crystal & case & theory & remark & result \\
\hline
TaCl$_{5}$ + CH$_{3}$ → TaCl$_{4}$ + CH$_{3}$Cl (abstraction, gas phase) & - & ωB97M-V//ωB97X-D3(BJ) & this method missed its lab check on transition metals' reaction enthalpies; strong spin-orbit coupling is left out & molar reaction enthalpy Δ$_{r}$H at T = 298 K -13.5 kJ mol⁻¹; reaction Gibbs energy Δ$_{r}$G at 100 °C and 1 bar -21.9 kJ mol⁻¹; reaction Gibbs energy Δ$_{r}$G at 200 °C and 1 bar -23.5 kJ mol⁻¹; reaction Gibbs energy Δ$_{r}$G at 300 °C and 1 bar -24.7 kJ mol⁻¹; reaction Gibbs energy Δ$_{r}$G at 400 °C and 1 bar -25.7 kJ mol⁻¹ \\
the gas-phase silylation TaI5 + SiH2Cl2 → Ta(SiHCl2)I4 + HI & - & ωB97M-V//ωB97X-D3(BJ) & not checked against measurements & molar reaction enthalpy Δ$_{r}$H at T = 298 K 83.1 kJ mol⁻¹; reaction Gibbs energy Δ$_{r}$G at 100 °C and 1 bar 88.2 kJ mol⁻¹; reaction Gibbs energy Δ$_{r}$G at 200 °C and 1 bar 89.7 kJ mol⁻¹; reaction Gibbs energy Δ$_{r}$G at 300 °C and 1 bar 91.1 kJ mol⁻¹; reaction Gibbs energy Δ$_{r}$G at 400 °C and 1 bar 92.5 kJ mol⁻¹ \\
gas-phase reaction GaH2Me → GaH + CH4 & - & CCSD(T)//PBE0-D3(BJ) & not checked against measurements & ΔH(298 K) of reaction 41.4 kJ mol⁻¹ \\
the gas-phase reaction Ge(NEt2)4 → Ge(NHEt)(NEt2)3 + C2H4 & - & ωB97M-V//PBE0-D3(BJ) & not checked against measurements & ΔH(298 K) of reaction 74.3 kJ mol⁻¹; ΔG$_{r}$ at 298 K and 1 bar 20 kJ mol⁻¹; ΔG$_{r}$ at 500 K and 1 bar -16 kJ mol⁻¹; ΔG$_{r}$ at 700 K and 1 bar -52 kJ mol⁻¹ \\
gas-phase reaction Zr(OtBu)4 + H2O → Zr(OH)(OtBu)3 + tBuOH & - & ωB97M-V//PBE0-D3(BJ) & not checked against measurements & ΔH(298 K) of reaction 14.8 kJ mol⁻¹; ΔG$_{r}$ at 298 K and 1 bar 7 kJ mol⁻¹; ΔG$_{r}$ at 500 K and 1 bar -1 kJ mol⁻¹; ΔG$_{r}$ at 700 K and 1 bar -9 kJ mol⁻¹ \\
gas-phase reaction Ir(EtCp)(chd) → Ir(cyclo[C(CH2)CHCHCHCH])(chd) + CH3 & chd: 1,3-cyclohexadiene & ωB97M(2)//PBE0-D3(BJ) & not checked against measurements & enthalpy change for the reaction at 298 K 346.5 kJ mol⁻¹ \\
gas-phase reaction RuHCl2 → RuCl + HCl & - & ωB97M(2)//PBE0-D3(BJ) & not checked against measurements; spin-orbit coupling is treated only roughly & ΔH(298 K) of reaction 199.6 kJ mol⁻¹ \\
gas-phase silylation SiH2Cl2 + SiH2Cl2 → SiH2ClSiHCl2 + HCl & - & CCSD(T)//ωB97X-D3(BJ) & not checked against measurements & molar reaction enthalpy Δ$_{r}$H at T = 298 K 99.3 kJ mol⁻¹ \\